Calculated properties

Li2Ba2AsBi [Amm2] | vdW-DF3-opt2 (remark: doubtful: it includes the strain energy of another functional's geometry) | E − E(P6̄m2 ordering) -0.518 meV atom⁻¹